- Ba2MgGe2O7 (P-421m), In substituting for Ge, 1 in 4: DFT (PBEsol) net μ$_{spin}$ per cell 1 μ_B, max. atomic spin moment m$_s$ 0.230 μ_B
- Mg6Se2STe3 (P31m): r2SCAN meta-GGA m$_e$* 0.24 m_e
- Ti$_5$Cr$_3$N$_8$ (P4mm, tetragonal): r2SCAN meta-GGA bulk elastic modulus 279 GPa
- Mn$_9$Si$_2$Ge (P-3m1, trigonal): r2SCAN meta-GGA volumetric mass density 6.687 g/cm^3, mean nearest-neighbour distance 2.612 Å, a 5.265 Å, c-axis lattice parameter 6.447 Å, average distance from Ge to its 12 nearest neighbors 2.647 Å, average distance from Si to its 12 nearest neighbors 2.625 Å